Simulation summary

Within r2SCAN, AsGa2O8V in Amm2, no. 38 is found to have an E_f of -2.0 eV/atom.